First-principles data

We ran DFT (LDA) on a neutral selenium antisite on the gallium site (Se_Ga) (next to 1 Al and 3 Te) in GaAlTeSe in P3m1, trigonal (48-atom cell) (remark: doubtful: the moment doesn't fit the electron count, so bands are partly filled on this k-mesh) and found that its total magnetic moment per cell is 0.873 μB and its largest local spin magnetic moment μ_spin is 0.399 μB.
When a zinc substitutional on aluminum (Zn_Al) (site 2 of 6) in Al6BAs7 in R3m, rhombohedral (1 in 24) is calculated with r2SCAN+rVV10 (remark: doubtful: the moment doesn't fit the electron count, so bands are partly filled on this k-mesh), the total magnetic moment per cell is 0.531 μB and the largest local spin magnetic moment μ_spin is 0.063 μB.